Computed values

P in Pm-3m
functional: optB86b-vdW
mass per unit volume: 3.50 g/cm^3
formation energy ΔE_cp relative to the most competing phases: 66 meV/atom
expt.: P (cubic): density = 1.84 g/cm³